At the r2SCAN level, neutral antisite W on the Ta sublattice in TaW5Mo2 (No. 55) (32-atom cell) shows a mean outward relaxation of the nearest neighbours around the defect of -0.016 angstrom and a largest displacement magnitude among host-lattice atoms of 0.019 angstrom.